Computed values

Ga at the Si site near the Si3N4-on-Al0.25Ga0.75N polar-face interfaces, d = 1.7 Å into a-Si3N4 from the metal-polar (0001) Al0.25Ga0.75N interface (#1), 4 N nearest neighbours by TASK (remark: one site in one model; one charge is only metastable; the glass itself may hold the carrier; the same calculation in HSE06 missed its lab check) => energy of the 0/-1 transition level relative to the valence-band edge of Al0.25Ga0.75N 0.33 eV
aluminum vacancy near the Al2O3/Al0.25Ga0.75N(0001) interface, 0.8 Å into Al0.25Ga0.75N from interface 1, Ga-polarity (0001) face of Al0.25Ga0.75N touching Al2O3, 3 bonds to N and 1 to O by HISS (remark: one site in one model; the same calculation in HSE06 missed its lab check) => energy of the -1/-2 transition level relative to the valence-band edge of Al0.25Ga0.75N 2.38 eV, energy of the -2/-3 transition level relative to the valence-band edge of Al0.25Ga0.75N 2.90 eV